Calculated properties

transition-state theory on rev-vdW-DF2//r²SCAN+rVV10 gives tricarbonyl(trimethylenemethane)ruthenium adsorbed on a full inhibitor layer of (dimethylamino)trimethylsilane (bound by SiMe3(NMe2) → SiC5H14N* + ½ H2; 2.0 per nm²), less one molecule per cell, on pristine Mo(110) (lateral cell area: 1.54 nm²) (remark: not checked against measurements; the adsorbed molecule has taken so much charge that it has all but reacted; with estimated vibrations) an Arrhenius parameter Ea of molecular desorption at 250 °C of 5.22 eV, a lg(k_des/s⁻¹), molecular desorption, T = 150 °C of -42.4, a lg(k_des/s⁻¹), molecular desorption, T = 250 °C of -30.5 and a lg(k_des/s⁻¹), molecular desorption, T = 350 °C of -22.4. r2SCAN predicts that a substitutional platinum impurity at the aluminum site in wurtzite AlN (lowest formation energy configuration for each q) (remark: not checked against measurements) has a ΔV_rel (q = +1, EF = EV) of 6.1 Å³, a ΔV_rel (q = +1, EF = EC) of 12.8 Å³, a formation energy shift per percent of tensile biaxial (001) strain, q = +1, at EF = EV of -121 meV/% and a dE^f/dε under [100] uniaxial tension, charge state +1, EF = EV of -43 meV/%. rev-vdW-DF2//r²SCAN+rVV10 gives SiMe3Cl adsorbed on bare β-Si3N4(0001) (coverage 0.67 per nm², reacted: split into SiC3H8 (on N and Si), H (on N) and Cl (on Si), 1 Si-Cl and 1 C-H bonds opened) (remark: not checked against measurements; the surface is metastable, as it has a lower form; other products may be lower) an E_ads for reactive adsorption from the gas phase (negative if exothermic) of -4.33 eV. transition-state theory on r²SCAN+rVV10 predicts that the reaction Ga-O + H2O → Ga-OH + H-O of one molecule with one Ga-O bond in amorphous Ga2O3 (at one 1.79 Å bond picked for a low product, with the attacked Ga bonded to 4 O, and the leaving O to 2 Ga at an angle of 103° to the bond) (remark: not checked against measurements; a learned potential made the glass; other bonds change too; includes the molecule's move from another atom, where it may react more easily; the attacked bond doesn't fully break; no tunnelling or back reaction) has a pre-exponential factor including the ZPE term at 25 °C (log10 of the value in s⁻¹) of 14.8, a pre-exponential factor including the ZPE term at 400 °C (log10 of the value in s⁻¹) of 14.4 and a pre-exponential factor including the ZPE term at 900 °C (log10 of the value in s⁻¹) of 14.3. DLPNO-CCSD(T)/CBS//B3LYP-D4 plus ωB97M-V/SMD solvation with no outer waters and a literature proton hydration energy gives the reaction [WO₂Cl(OH)₂(H₂O)]⁻ + Cl⁻ + H⁺ ⇌ [WO₂Cl₂(OH)(H₂O)]⁻ + H₂O in aqueous solution (remark: not checked against measurements, and ωB97M-V/SMD's mean absolute error on binding constants is 8.1 log units) a base-10 logarithm of the equilibrium constant at 25 °C of 7.3. r²SCAN-D4/SMD//B3LYP-D4 predicts that the aqueous cleavage of the Si-O bond of Si(OSiH3)(OH)2-OSiH3 (a cluster model of SiO2) by HF with HCl (3 further explicit waters, etchant at 1 mol/L, its parts already together, associative path) (remark: this method missed its lab check; in ωB97M-V/SMD it lies below a neighboring minimum, so is no barrier from that side) has a TS2 free energy referenced to the free reactants (H-transfer step, T = 25 °C) of 36.8 kJ/mol and a free energy of the H-transfer transition state TS3 relative to the isolated reactants at 25 °C of 36.2 kJ/mol. r²SCAN+rVV10 predicts that aniline adsorbed on fluorinated monoclinic HfO2(001), with 7.6 bridging F per nm² (coverage 0.95 per nm², intact) (remark: one of several forms of this termination; the surface is metastable, as it has a lower form) has a deformation energy of the substrate of 0.25 eV, an adsorbate distortion energy of 0.07 eV, an adsorbate-surface interaction energy E_int at the adsorbed geometry of -1.95 eV and a nonlocal correlation contribution to the adsorption energy (dispersion) of -0.43 eV. TASK gives defect complex V_O + 2 H near the heterointerface of an amorphous HfO₂ film on amorphous InGaZnO₄ (2.4 Å deep in a-InGaZnO₄, measured from interface 1) (remark: one site in one model; one charge is only metastable; the glass itself may hold the carrier; includes a wider rearrangement of the stack; the same calculation in HSE06 missed its lab check) a +2/+1 trap level above the valence band edge of amorphous InGaZnO₄ of 2.48 eV. HSE06 on r²SCAN geometries gives an O atom (neighbours Ga at 1.85 Å (which has 4 O), Ga at 1.90 Å (3 O), Ga at 1.93 Å (4 O); 2.2 Å from the defect) at an O vacancy (charge 0; the missing O was bonded to 4 Ga; nearest metals Ga at 1.8 Å, Ga at 2.1 Å, Ga at 2.3 Å, Ga at 2.3 Å and Ga at 3.2 Å) in amorphous In-Ga oxide (In:Ga = 1:2) (remark: such values missed their lab check; a learned potential made the glass) a ¹⁷O C_Q of 5.94 MHz and an EFG asymmetry parameter η of 0.45. r²SCAN+rVV10 gives a Si DB backed by three Si atoms near the Si(001)/HfO₂ interface (0.6 Å into the Si from interface 1, the upper (001) face of Si against HfO2, total charge 0, reaction: among the atoms of Si• + HF, a step that breaks Si-Si, Hf-F and O-H and forms Si-F, Si-H and O-Hf) (remark: one path at one site in one model; a more direct path may be much lower; an end point may not be fully relaxed; more than one step, with one saddle converged; not checked against measurements) a transition-state energy, ETS, with the bare neutral dangling bond and HF in the gas phase as the energy zero of 0.27 eV. HSE06 on r²SCAN geometries predicts that an O atom (neighbours Zn at 1.93 Å (which has 4 O), Zn at 1.95 Å (3 O), In at 2.06 Å (4 O); 3.0 Å from the defect) at an O vacancy holding one H (charge -1; as H on metal; the missing O was bonded to 1 In, 1 Ga and 1 Zn; nearest metals Ga at 1.8 Å, Zn at 2.1 Å, In at 2.7 Å, In at 3.0 Å and Zn at 3.0 Å) in amorphous In-Ga-Zn oxide (In:Ga:Zn = 5:1:6) (remark: such values missed their lab check; a learned potential made the glass; it may ionize in a larger cell; metals trap two of the electrons, and in HSE06 such forms are almost never as stable as charge +1; includes a lasting rearrangement of the glass) has a ¹⁷O C_Q of 3.07 MHz and an EFG asymmetry parameter η of 0.86. HSE06 on r²SCAN geometries gives an O atom (neighbours Ga at 1.83 Å (which has 4 O), Zn at 1.97 Å (4 O), In at 2.16 Å (4 O); 4.45 Å from the defect) at an O vacancy holding one H (charge 0; as H on metal; the missing O was bonded to 1 In, 1 Ga and 2 Zn; nearest metals Ga at 1.6 Å, Zn at 1.9 Å, In at 2.6 Å, Zn at 2.6 Å and Zn at 3.6 Å) in a-InGaZnO (In:Ga:Zn = 1:3:2) (remark: a learned potential made the glass; it may ionize in a larger cell; this form is never the stable one in HSE06) a s-orbital spin population in the atom's PAW sphere of 0.010 electrons and a p-orbital spin population in the atom's PAW sphere of 0.054 electrons. r2SCAN predicts that an In atom (bonded to 6 O at 2.09 to 2.21 Å) in a-InGaZnO (In:Ga:Zn = 3:2:1) (quenched sample no. 1, free of defects) (remark: such values missed their lab check, which had only other elements; a learned potential made the glass; the sign means little, as η is near 1) has a ¹¹⁵In quadrupole coupling C_Q (eQV_zz/h) of -85 MHz and an EFG asymmetry parameter η of 0.98. HSE06-D3(BJ)//r²SCAN+rVV10 gives the reaction C5H13O2Si* + H* → C3H8 + C2H6O2Si* at a full inhibitor layer of trimethoxy(propyl)silane (bound by Si(nPr)(OMe)3 + H* → SiC5H13O2* + CH4O; 2.3 per nm²) on hydroxylated monoclinic ZrO2(-111), with 4.5 bridging OH per nm² (1.33 nm² cell) (remark: r2SCAN+rVV10 missed its lab check on layers' densities and losses; other bonds change too) an E_rxn, separated final state of 0.68 eV. ωB97M-V//ωB97X-D3(BJ) gives the reaction HfF₂Cl(g) → HfF₂(g) + Cl(g) (remark: not checked against measurements; the spin-orbit correction may lower a closed shell slightly too much) a BDE(0 K) of 4.99 eV. r2SCAN predicts that a Ga atom (bonded to 5 O; to 4 O without the defect; 3.46 Å from the defect) at an O vacancy (charge +2; the missing O was bonded to 3 In; nearest metals In at 1.9 Å, In at 2.3 Å, In at 2.4 Å, In at 3.1 Å and Ga at 3.2 Å) in amorphous In-Ga mixed oxide with a molar In-to-Ga ratio of 1:1 (remark: such values missed their lab check; a learned potential made the glass; the sign means little, as η is near 1) has a ⁷¹Ga quadrupole coupling constant (C_Q) of 21.7 MHz and an EFG asymmetry parameter η of 0.90. r²SCAN+rVV10 predicts that Hf₀.₅Zr₀.₅O₂ (polar orthorhombic Pca2₁) doped with Y on 6.25% of the cation sublattice and charge-balanced by vacancies on 1.56% of O sites ((001) film, 0% biaxial strain, Hf₁₅Zr₁₅Y₂O₆₃ SQS cell, homogeneous polarization switching with polar and spacer layers interchanged) has an average anion displacement relative to the cations of 0.531 angstrom and a Z* of an anion averaged over its travel of -1.96 e. r²SCAN+rVV10//rev-vdW-DF2 gives Hf(NH₃)Cl₂* → Hf(NH₂)Cl₂* + H* on Hf/N-terminated HfN(100) (remark: this method puts whole depositions too far uphill; the program warned about an electronic state) a reaction energy E_rxn, non-interacting separate adsorbates of -1.22 eV. RPBE//rev-vdW-DF2 predicts that SiI₂N(CH₃)₂/C49-TiSi₂(021) (Si-terminated, a < c < b) (remark: the same calculation in rev-vdW-DF2 missed its lab check; some starts fell apart, so it may be short-lived) has a formation energy with gas-phase CH₄, NH₃, SiH₄, HI and H₂ molecules as reference of 0.92 eV. ωB97X-D3(BJ) predicts that gaseous SnCl4(NH3)⁻ (doublet, anion of: amminetetrachlorotin) has a Sn(center)–Cl(ligand) distance of 2.506 angstrom, a d(Sn–N) of 2.241 angstrom, a smallest Cl–Sn–Cl valence angle of 89 °, a maximum Cl-Sn-Cl angle of 167 °, a Cl-Sn-N bond angle (min.) of 83 ° and a largest chlorine–tin–nitrogen bond angle of 84 °. r²SCAN-D4//ωB97X-D3(BJ) gives gaseous CrI2⁺ (sextet, rearranged, cation of: chromium diiodide) (remark: the quartet is spin-contaminated, so the true gap may differ much) a change in electronic energy from sextet to quartet of 0.19 eV. r2SCAN predicts that a freestanding 1.87-nm-thick (101)-oriented thin film of Al₂Cu [I4/mcm, #140] (30 atomic layers thick, Al surface and Cu subsurface layers on each side, 0.34 Å apart before relaxation) (remark: not checked against measurements) has an energy per atom relative to the bulk crystal at 0 K of 0.118 eV per atom and a surface excess energy based on nominal area at 0 K of 1.23 J/m2. r²SCAN+rVV10 gives a Si dangling bond (backed by three Si) near the interface of Al2O3 on Si(001) (0.9 Å into the Si from interface 1, the upper (001) face of Si against Al2O3, total charge 0, reaction: Si-H + H2O → Si-OH + H2) (remark: one path at one site in one model; a route with other bond changes is lower; not checked against measurements) an energy of the transition state with respect to a lone neutral passivated site and a free H₂O molecule of 1.47 eV. r2SCAN predicts that an O atom (neighbours Zn at 1.95 Å (which has 4 O), Zn at 2.04 Å (5 O), Zn at 2.05 Å (4 O), Zn at 2.11 Å (4 O); 1.92 Å from the defect) at an O vacancy (charge +2; the missing O was bonded to 4 Zn; nearest metals Zn at 1.9 Å, Zn at 2.0 Å, Zn at 2.1 Å, Zn at 2.5 Å and Zn at 2.9 Å) in amorphous In-Zn oxide (In:Zn = 1:5) (remark: not checked against measurements; a learned potential made the glass; without the cell's charged background, about 0.2 eV higher per unit of positive charge; with the core hole its sign may differ) has an initial-state ΔBE(O 1s) vs. the O mean in the defect-free film of 0.82 eV and an initial-state ΔBE(O 1s) vs. the same atom without the defect of 1.05 eV. r2SCAN predicts that a Zn atom (bonded to 4 O; 3.57 Å from the defect) at an O vacancy (charge +2; the missing O was bonded to 4 Zn; nearest metals Zn at 2.4 Å, Zn at 2.5 Å, Zn at 2.6 Å, Zn at 2.6 Å and Zn at 3.3 Å) in amorphous In-Zn mixed oxide with a molar In-to-Zn ratio of 1:3 (remark: such values missed their lab check; a learned potential made the glass; includes a lasting rearrangement of the glass; the sign means little, as η is near 1) has a ⁶⁷Zn quadrupolar coupling constant C_Q of 20.6 MHz and an EFG asymmetry parameter η of 0.91. ωB97M-V//ωB97X-D3(BJ) gives the reaction Ge(O)H(g) → GeO(g) + H(g) (remark: not checked against measurements) a BDE(0 K) of 0.61 eV. r2SCAN predicts that an O atom (bonded to 4 In; 2.70 Å from the defect) at interstitial H (charge -1; as a hydroxyl; nearest metals In at 2.3 Å, In at 2.4 Å, In at 2.4 Å, In at 2.8 Å and In at 2.9 Å) in a-InGaZnO (In:Ga:Zn = 3:1:2) (remark: such values missed their lab check; a learned potential made the glass; it may ionize in a larger cell; metals trap two of the electrons, and in HSE06 such forms are almost never as stable as charge +1) has a ¹⁷O C_Q of -1.20 MHz and an EFG asymmetry parameter η of 0.43. rev-vdW-DF2 predicts that an ordered monolayer of the silanetriol C12H12O3Si (O-H* + R-Si(OH)3 → O-Si(OH)2R* + H2O, R = biphenyl-4-yl) on SiO₂(101) (α-cristobalite, 4.9 single Si-OH/nm²) (coverage 4.9 molecules nm⁻², 2 per surface cell) (remark: this kind of calculation missed its lab check; such changes were mostly too negative; the silanes aren't cross-linked; includes a rearrangement of the surface) has a ΔΦ (vacuum level shift, no band bending) of -0.70 eV. ωB97M-V/SMD//B3LYP-D4 with 12 explicit outer waters gives the solution-phase equilibrium C₃H₆NO₂⁻ + [Cu(H₂O)₆]²⁺ ⇌ [Cu(C₃H₆NO₂)(H₂O)₃]⁺ + 3 H₂O (solvent: water) (ligand, in any protonation state: L-alaninate) (remark: this method missed its lab check; the method's mean absolute error on like measurements is 1.8 log units) a decadic logarithm of the complexation constant at 25 °C of 11.5 and a ΔG° of reaction at 25 °C of -65.9 kJ/mol. r²SCAN on HSE06 geometries gives As on Si's site next to a vacancy of Si in diamond cubic Si [Fd-3m] (charge 0, spin 1/2, about Cs symmetry, nucleus: Si with 3 Si at 2.36 to 2.49 Å, 3.66 Å from the atom with the most spin, mean of 2 alike) a Voronoi spin population of the atom of 0.023 electrons. PBEsol at r²SCAN's lattice gives a complex of an oxygen-site vacancy and a substitutional carbon impurity at the oxygen site in sapphire (Al₂O₃) (charge state 0, C1 symmetry) a mean C–Al distance (defect C to 3 Al neighbours) of 1.872 angstrom. ωB97M-V//ωB97X-D3(BJ) predicts that dissociative ionization of gaseous BF(NH₃) by electron impact to give BF + NH₃⁺ + 2 e⁻ (remark: not checked against measurements) has a thermodynamic threshold energy at 0 K of 10.16 eV.